Relaxed structures from a DFT study of In on Ga's site next to a vacancy of Ga in GaN (P63mc)

They can include metastable forms, forms that only their symmetry keeps from distorting, and reference structures, such as a clean host or a free molecule. Many lattices were held, and may come from another functional. Learned potentials proposed many of the starting structures, and made any amorphous part.

A supercell with the defect (76 Ga, 1 In and 78 N atoms, net moment 1 μB), relaxed in HSE06:
155
Lattice="11.1438 -2.7574 5.1846 -1.592 -8.2721 10.3692 6.3679 -5.5148 -10.3692" pbc="T T T"
N 7.963 -6.685 -8.506
Ga 6.313 -7.352 -7.764
N 6.352 -7.351 -5.824
N 9.552 -7.356 -5.822
N 12.711 -7.355 -5.826
N 4.741 -4.607 -5.781
Ga 6.365 -9.193 -5.192
Ga 7.95 -6.478 -5.185
Ga 4.761 -6.435 -5.165
Ga 11.137 -6.436 -5.171
N 6.374 -9.184 -3.246
N 9.556 -9.189 -3.235
N 12.728 -9.191 -3.232
N 15.9 -9.188 -3.231
N 4.772 -6.44 -3.218
N 7.958 -6.441 -3.23
N 11.136 -6.433 -3.226
N 3.176 -3.682 -3.225
N 6.357 -3.672 -3.23
Ga 4.781 -10.093 -2.601
Ga 7.96 -10.102 -2.607
Ga 11.143 -10.111 -2.592
Ga 14.317 -10.108 -2.591
Ga 6.365 -7.353 -2.587
Ga 9.55 -7.354 -2.589
Ga 12.731 -7.354 -2.589
Ga 4.773 -4.597 -2.594
Ga 7.955 -4.592 -2.609
Ga 15.93 -7.347 -2.549
N 6.504 -12.942 -0.689
N 7.961 -10.102 -0.655
N 4.784 -9.99 -0.675
N 7.965 -4.59 -0.652
N 3.216 -1.868 -0.655
N 11.143 -10.111 -0.637
N 14.322 -10.111 -0.637
N 9.55 -7.352 -0.638
N 12.724 -7.355 -0.636
N 3.172 -7.331 -0.635
N 6.381 -7.33 -0.638
N 4.783 -4.6 -0.639
N 11.145 -4.597 -0.642
Ga 8.012 -11.954 -0.065
Ga 1.621 -0.955 -0.063
Ga 11.166 -11.949 0
Ga 14.33 -11.947 -0.002
Ga 3.184 -9.165 0.01
Ga 6.379 -9.161 0
Ga 9.552 -9.19 -0.002
Ga 12.733 -9.19 0.003
Ga 4.777 -6.434 -0.002
Ga 7.966 -6.421 -0.003
Ga 11.14 -6.435 -0.002
Ga 14.308 -6.434 0.008
Ga 3.194 -3.691 -0.005
Ga 6.373 -3.679 -0.008
In 4.812 -11.969 0.117
N 9.563 -14.712 1.948
N 14.328 -11.944 1.946
N 8.194 -11.823 1.862
N 6.371 -3.679 1.949
N 9.549 -3.684 1.937
N 11.164 -11.949 1.957
N 3.183 -9.177 1.961
N 6.36 -9.183 1.956
N 9.554 -9.183 1.954
N 12.732 -9.19 1.956
N 1.586 -6.425 1.956
N 4.776 -6.434 1.952
N 7.959 -6.433 1.952
N 11.142 -6.435 1.951
N 3.193 -3.687 1.952
N 4.762 -11.945 2.177
Ga 9.602 -12.902 2.615
Ga 12.755 -12.872 2.599
Ga 4.778 -10.127 2.636
Ga 7.94 -10.063 2.609
Ga 11.143 -10.109 2.594
Ga 14.322 -10.11 2.6
Ga 12.731 -7.352 2.596
Ga 3.181 -7.349 2.59
Ga 6.364 -7.35 2.592
Ga 9.551 -7.344 2.591
Ga 1.588 -4.588 2.587
Ga 4.785 -4.603 2.59
Ga 7.961 -4.599 2.59
Ga 11.139 -4.595 2.576
Ga 3.233 -1.857 2.611
Ga 6.382 -1.846 2.592
N 14.227 -15.689 4.507
N 1.592 -10.112 4.546
N 7.958 -10.098 4.55
N 11.142 -10.11 4.548
N 6.366 -7.357 4.546
N 9.551 -7.351 4.545
N 3.182 -7.342 4.544
N 12.731 -7.345 4.55
N 1.591 -4.587 4.539
N 4.775 -4.597 4.542
N 7.942 -4.617 4.543
N 11.136 -4.593 4.529
N 9.561 -12.87 4.552
N 12.744 -12.871 4.552
N 4.769 -10.078 4.587
N 6.365 -12.863 4.796
Ga 12.713 -14.717 5.194
Ga 4.726 -11.922 5.161
Ga 7.999 -11.921 5.187
Ga 11.159 -11.947 5.191
Ga 3.173 -9.177 5.188
Ga 6.362 -9.185 5.203
Ga 9.557 -9.184 5.186
Ga 12.729 -9.181 5.188
Ga 1.594 -6.426 5.173
Ga 4.777 -6.434 5.18
Ga 7.953 -6.442 5.186
Ga 11.139 -6.427 5.182
Ga 3.187 -3.684 5.183
Ga 6.363 -3.679 5.184
Ga 9.526 -3.698 5.182
N 12.719 -14.713 7.145
N 7.969 -11.942 7.143
N 11.147 -11.948 7.141
N 3.182 -9.188 7.139
N 9.553 -9.192 7.138
N 1.606 -6.426 7.124
N 4.784 -6.431 7.132
N 7.959 -6.434 7.14
N 11.133 -6.435 7.137
N 6.373 -9.189 7.151
Ga 0.023 -7.363 7.744
Ga 9.558 -12.868 7.778
Ga 12.747 -12.874 7.773
Ga 1.598 -10.117 7.765
Ga 4.775 -10.11 7.773
Ga 7.963 -10.106 7.784
Ga 11.145 -10.11 7.778
Ga 3.197 -7.353 7.762
Ga 6.37 -7.351 7.779
Ga 9.545 -7.357 7.778
N 4.786 -10.114 9.728
N 7.967 -10.107 9.735
N 11.145 -10.108 9.733
N 3.233 -7.363 9.712
N 6.38 -7.353 9.728
N 9.553 -7.355 9.731
Ga 11.145 -11.952 10.358
Ga 7.961 -11.949 10.358
Ga 3.197 -9.197 10.356
Ga 6.371 -9.19 10.363
Ga 9.555 -9.191 10.377
N 11.146 -11.96 12.309
N 6.367 -9.188 12.313
N 9.557 -9.192 12.338
Ga 7.951 -10.121 12.95
